DFT results

reactant complex for gas-phase abstraction from Hf(CH3O)4 by atomic bromine to give Hf(CH3O)3(HCHO) and HBr, spin-1/2 state; ωB97X-D3(BJ); S − ΣS(free reactants) at 298 K, 1 bar -112.6 J/(mol K); Hf–Br bond length (additional bond between the reactants) 2.85 angstrom; bond order (Mayer) of the additional Hf···Br bonding interaction between the reactants 0.29; O–Br bond length (additional bond between the reactants) 2.45 angstrom; bond order (Mayer) of the additional O···Br bonding interaction between the reactants 0.38; Hirshfeld group charge Q of the atoms originating from the first reactant 0.06 e
AlMe2(OiPr) adsorbed on Si(111), with one CH3 on each top Si atom, coverage 0.87 per nm², intact; r²SCAN+rVV10; E_def(surface) 0.01 eV; distortion energy of the adsorbate, E_dist,ads 0.06 eV; interaction energy between the distorted adsorbate and distorted surface -0.59 eV; nonlocal dispersion contribution to the adsorption energy -0.36 eV
a-GaZnO (Ga:Zn = 2:1), H atom (neighbours Ga at 1.52 Å (which has 3 O); nearest O at 2.58 and 2.83 Å; H at 2.05 Å) at an O vacancy holding two H (charge 0; as two H on metals; the missing O was bonded to 3 Ga; nearest metals Ga at 1.8 Å, Ga at 2.1 Å, Ga at 2.2 Å, Zn at 3.4 Å and Ga at 3.5 Å); LAK on r²SCAN geometries (remark: such values missed their lab check, which had only other elements; a learned potential made the glass); nuclear quadrupole coupling constant C_Q of ²H 0.089 MHz; quadrupole asymmetry parameter η 0.03
β-Ga2O3 [C2/m], Cl on O's site next to Li on Ga's site, charge 0, spin 1/2, on the Ga site with 4 O at a mean 1.84 Å and the O site with 3 Ga at a mean 1.91 Å, about C1 symmetry, nucleus: Ga with 4 O at 1.82 to 1.89 Å, 1.89 Å from the atom with the most spin; PBEsol on HSE06 geometries; e²qQ/h for ⁶⁹Ga -20.6 MHz; integrated spin magnetization in the atom's Voronoi volume -0.003 electrons
bare (110) face of InP, O atom (in H2O; bonded to 2 H, and to In of the surface; donating an H bond to O) of reacted H2O2 (split into O (on P) and H2O (on In)), 0.68 nm⁻² coverage; r²SCAN on r²SCAN+rVV10 geometries (remark: other products may be lower); Bader charge on O in the ground state -1.28 e; Bader charge on O in the core-hole state, including the charge of the hole -0.84 e; adsorbate Bader electron gain in the core-hole state (overstates charge transfer) 0.31
Ni/Si-terminated NiSi(010) with one Si atom 3.3 Å below the surface replaced by Ga, axis convention b < a < c; BEEF-vdW on rescaled rev-vdW-DF2 geometries (remark: the same calculation in rev-vdW-DF2 missed its lab check on pure metals); Ga-on-Si defect formation energy E_f (chemical potentials: gas-phase GaH3 − 3/2 H2 for Ga, elemental solid for Si) -1.10 eV; energy of the impurity at this site relative to the same kind of site 5.0 Å deep (negative means more stable here) -0.04 eV
Ge(100)-(2×1), with one OH and one H on each dimer, and every OH on the same side of the row, band of the antisymmetric N-C stretch of CH3 bonded to N (3 modes per cell) at the reacting site after the step O-H* + Hf(NMe2)4 → O-Hf(NMe2)3* + HNMe2, 1.3 nm² cell; r²SCAN+rVV10 (remark: the product may have lower forms); harmonic vibrational frequency of the band's lowest mode 1170 1/cm; highest harmonic frequency in the band 1181 1/cm
rhombohedral Sn4AuNi2 [R-3m, no. 166]; r²SCAN + spin-orbit coupling + Boltzmann transport (remark: the same calculation in r2SCAN missed its lab check); electron-phonon resistivity at 373 K along [100] 10.5 μΩ-cm; ρph along the c axis at 373 K 26.3 μΩ-cm; phonon-limited electrical resistivity at 373 K, averaged over directions 13.2 μΩ-cm